According to SevenNet-0 (machine-learned potential), Gd3ScO (Pm-3m) (at 4.5 GPa) (remark: not the ground state) has a lowest optical phonon at the zone centre (negative if imaginary) of -108.2 cm⁻¹.

At the HSE06 hybrid DFT level, Rb2SrMgBi2 (P-4m2) shows a lowest optical phonon at the zone centre (negative if imaginary) of 44.08 cm⁻¹.

At the PET-OMat-S (machine-learned potential) level, Hg3NBr3 (Pm) shows a lowest optical phonon at the zone centre (negative if imaginary) of 15.47 cm⁻¹.

According to DFT-LDA, ZrAgIn2 (P4/mmm) has a lowest optical phonon at the zone centre (negative if imaginary) of 90.87 cm⁻¹.

At the DFT (PBEsol) level, ScGaIn2S6 (Pm) shows a lowest optical phonon at the zone centre (negative if imaginary) of 45.58 cm⁻¹, a mean electronic relative permittivity of 6.469 and a long-wavelength refractive index (mean over directions) of 2.543.

At the DFT (PBEsol) level, lead metastannate (PbSnO3) (R-3) shows a lowest optical phonon at the zone centre (negative if imaginary) of 84.49 cm⁻¹, a mean electronic relative permittivity of 4.905, a long-wavelength refractive index (mean over directions) of 2.215 and a birefringence (extraordinary less ordinary index) of -0.090.

At the DFT (PBEsol) level, Cs2KRbS2 (P-4m2) shows a lowest optical phonon at the zone centre (negative if imaginary) of 41.56 cm⁻¹, a mean electronic relative permittivity of 3.438, a long-wavelength refractive index (mean over directions) of 1.854 and a birefringence (extraordinary less ordinary index) of 0.000.

At the r2SCAN meta-GGA level, Sc2SeS (R-3m) shows a lowest optical phonon at the zone centre (negative if imaginary) of 165.8 cm⁻¹.

According to DFT (PBEsol), Pb4GeSe3Te2 (R3m) has a lowest optical phonon at the zone centre (negative if imaginary) of -46.60 cm⁻¹.

According to r2SCAN meta-GGA, ZrZnIn2 (P4/mmm) has a lowest optical phonon at the zone centre (negative if imaginary) of 107.7 cm⁻¹.

At the PET-MAD-S 1.6 (machine-learned potential) level, Mg4CdSe5 (R3m) shows a lowest optical phonon at the zone centre (negative if imaginary) of 31.08 cm⁻¹, a mean lattice thermal conductivity at 300 K of 9.021 W/(m K), a lattice thermal conductivity across the c axis at 300 K of 11.13 W/(m K) and a mean lattice thermal conductivity at 300 K with a single isotope of each element of 9.649 W/(m K).

According to r2SCAN meta-GGA, Ag2MgSnCl6 (R3) has a lowest optical phonon at the zone centre (negative if imaginary) of 37.13 cm⁻¹, a mean electronic relative permittivity of 3.847, a long-wavelength refractive index (mean over directions) of 1.961 and a birefringence (extraordinary less ordinary index) of -0.028.

According to HSE06 hybrid DFT, In2Ga2Sb3As (P3m1) has a lowest optical phonon at the zone centre (negative if imaginary) of 32.56 cm⁻¹.

At the HSE06 hybrid DFT level, Ti6Zn2C (P4/mmm) shows a lowest optical phonon at the zone centre (negative if imaginary) of 137.5 cm⁻¹.

According to HSE06 hybrid DFT, lanthanum orthoantimonate (LaSbO4) (I4_1/a) has a lowest optical phonon at the zone centre (negative if imaginary) of 88.30 cm⁻¹.

At the PET-OMat-S (machine-learned potential) level, In3VO4 (Imm2) shows a lowest optical phonon at the zone centre (negative if imaginary) of 20.93 cm⁻¹.

At the DFT (PBEsol) level, CdHgSe2 (R3m) shows a lowest optical phonon at the zone centre (negative if imaginary) of 20.38 cm⁻¹.

According to rVV10, Bi4SeTe5 (R-3m) (uniaxial ε_[1-100] = +1.6%, ε⊥ = 0) has a lowest optical phonon at the zone centre (negative if imaginary) of 15.55 cm⁻¹.

At the DFT-LDA level, LiBaSb (P6_3/mmc) shows a lowest optical phonon at the zone centre (negative if imaginary) of 70.24 cm⁻¹.

At the r2SCAN meta-GGA level, BaSrCdAs2 (Cmc21) shows a lowest optical phonon at the zone centre (negative if imaginary) of 61.54 cm⁻¹.

According to HSE06 hybrid DFT, Mg2CdHgS3Se (Pm) has a lowest optical phonon at the zone centre (negative if imaginary) of 32.21 cm⁻¹.

At the DFT (PBEsol) level, magnesium nitride (Mg3N2) (P6_3/mmc) (ε_biax = -1.5% in the (0001) plane) shows a lowest optical phonon at the zone centre (negative if imaginary) of 135.5 cm⁻¹.

According to DFT (PBEsol), Y3Pd2Cu (P4/mmm) has a lowest optical phonon at the zone centre (negative if imaginary) of 62.69 cm⁻¹, a resistivity from phonons at 300 K (in the basal plane) of 16.84 μΩ cm, a resistivity from phonons at 300 K (along c) of 28.69 μΩ cm, an electron-phonon coupling constant λ of 0.365 and an electrons' mean free path at 300 K of 6.675 nm.

At the r²SCAN+D3(BJ) level, Ba3SrO4 (Cmmm) shows a lowest optical phonon at the zone centre (negative if imaginary) of 65.39 cm⁻¹, a mean electronic relative permittivity of 3.822 and a long-wavelength refractive index (mean over directions) of 1.955.

At the DFT-LDA level, InB3P3As (P3m1) shows a lowest optical phonon at the zone centre (negative if imaginary) of 33.77 cm⁻¹.

According to HSE06 hybrid DFT, AuSn (P6/mmm) (lattice fixed to that of CuSn) has a lowest optical phonon at the zone centre (negative if imaginary) of -94.08 cm⁻¹.

According to MACE-MPA-0 (machine-learned potential), BaAgSn (P6_3/mmc) has a lowest optical phonon at the zone centre (negative if imaginary) of 47.23 cm⁻¹.

According to DFT (PBEsol), RbI2 (C2/m) has a lowest optical phonon at the zone centre (negative if imaginary) of 13.47 cm⁻¹, a mean electronic relative permittivity of 4.794 and a long-wavelength refractive index (mean over directions) of 2.190.

At the HISS level, zinc indium selenide (ZnIn2Se4) (P-42m) (ε_biax = +1% in the (001) plane) shows a lowest optical phonon at the zone centre (negative if imaginary) of 60.62 cm⁻¹.

At the r2SCAN meta-GGA level, CdZn2O3 (Imm2) shows a lowest optical phonon at the zone centre (negative if imaginary) of 77.56 cm⁻¹, a mean lattice thermal conductivity at 300 K of 16.12 W/(m K) and a mean lattice thermal conductivity at 300 K with a single isotope of each element of 17.00 W/(m K).

At the DFT (PBEsol) level, K3GeSe3 (C2/m) shows a lowest optical phonon at the zone centre (negative if imaginary) of 44.44 cm⁻¹, a mean electronic relative permittivity of 4.585 and a long-wavelength refractive index (mean over directions) of 2.141.

According to DFT-LDA, KScS2 (P-3m1) has a lowest optical phonon at the zone centre (negative if imaginary) of 110.7 cm⁻¹.